DFT results

Ti7RuRh5Hg2 in I4mm was studied in DFT-r2SCAN, where its volume per atom equals 15.7 Å^3/atom.
Within DFT-HSE06, AgAlGeS<sub>4</sub> in P1 is found to have an E<sub>form</sub> of -0.67 eV atom⁻¹.
Within DFT-r2SCAN, CdIn<sub>2</sub>GeN<sub>4</sub> in I-42m is found to have an ion-clamped dielectric constant (r²SCAN) of 7.73.
The (001) surface of LuBiS3 in C2/m was studied in r2SCAN+rVV10, where its IE (semilocal DFT) equals 6.84 eV and its semilocal EA equals 4.82 eV.
Within DFT-r2SCAN, Ti<sub>2</sub>RuBe(102) surface in P4/mmm is found to have a γ<sub>surf</sub> of 2.51 J/m2.
Within DFT-r2SCAN, Th<sub>3</sub>Pt<sub>4</sub>(10-10) surface in R-3 is found to have a γ<sub>surf</sub> of 1.28 J/m2.
Cs2La2Ti3O10 in I4/mmm was studied in r2SCAN+U+rVV10, where its bulk modulus B equals 87 GPa.
CsBeAlTe<sub>2</sub>Se in C222<sub>1</sub> was studied in r2SCAN+rVV10, where its G equals 10 GPa and its tensile modulus equals 25 GPa.
BaLa9As8SeS in R3m was studied in r2SCAN+rVV10, where its volume per atom equals 29.6 Å^3/atom.
Zr2SnO5 in Pca21 was studied in DFT-HSE06, where its net spin moment equals 0.00 μB/atom.
Li7Sr4CuSi4O16 in P2 was studied in DFT-r2SCAN, where its density equals 3.85 g cm⁻³ and its atomization energy per atom equals 5.48 eV atom⁻¹.
Within GW (G₀W₀@HSE06), VFeRuAl in F-43m (start: HSE06) is found to have a computed band gap of 0.00 eV.
LaPS in Pnma was studied in r2SCAN+rVV10, where its G equals 46 GPa and its tensile modulus equals 114 GPa.
CuPN2 in I-42d was studied in DFT-r2SCAN, where its density equals 5.32 g cm⁻³, its decomposition energy ΔE<sub>d</sub> (compound minus competing phases) equals 16 meV/atom and its atomization energy per atom equals 4.48 eV atom⁻¹.
Ba2SrAgAsTe2 in P63/mmc was studied in r2SCAN+rVV10, where its net spin moment equals 0.00 μB/atom.
Within DFT-r2SCAN, La<sub>3</sub>Al<sub>5</sub>SiO<sub>14</sub> in P3 is found to have a density of 4.76 g cm⁻³, a decomposition energy ΔE<sub>d</sub> (compound minus competing phases) of 29 meV/atom and an atomization energy per atom of 6.68 eV atom⁻¹.
Within DFT-r2SCAN, Ba<sub>5</sub>SrMg<sub>2</sub>Si<sub>4</sub>O<sub>16</sub>(001) surface in P2/c is found to have a γ<sub>surf</sub> of 0.85 J/m2.
NaLaSe2 in R-3m was studied in r2SCAN+rVV10, where its net spin moment equals 0.00 μB/atom.
The (112) surface of CoGaGe in Pnma (no spin) was studied in DFT-r2SCAN, where its work function equals 4.49 eV.
Y2CdGa3Ge in P-3m1 was studied in DFT-PBEsol, where its E<sub>form</sub> equals -0.58 eV atom⁻¹.
LiMgOF in P4/nmm was studied in TDDFT on the F centre (PBE0, in an embedded cluster), where its mean F-band absorption energy E<sub>abs</sub> from time-dependent DFT equals 5.19 eV, its TDDFT transition energy of the lowest F-center sub-band equals 5.08 eV and its energy splitting ΔE of the F center's optical absorption band in TDDFT equals 0.31 eV.
HZO in P-4m2 was studied in DFT-HSE06, where its computed lowest direct bandgap equals 6.03 eV.
Within DFT-r2SCAN, Lu<sub>5</sub>CdSc<sub>5</sub>SiO<sub>18</sub> in Pc is found to have a net spin moment of 0.00 μB/atom.
Tl<sub>2</sub>SrTe<sub>2</sub> in P-3m1 was studied in optB86b-vdW, where its net spin moment equals 0.00 μB/atom.